Simulation summary

## IrSn4, (100)-cut slab, thickness ≈ 13 Å, Pb substituted for the outermost Sn
MVS results
remark: doubtful
density of states within about 0.2 eV of the Fermi level: 0.473 states/eV per atom

## CaYAuGe in F-43m, (110) surface, 5.0 Å film
HSE results
electron affinity: 2.73 eV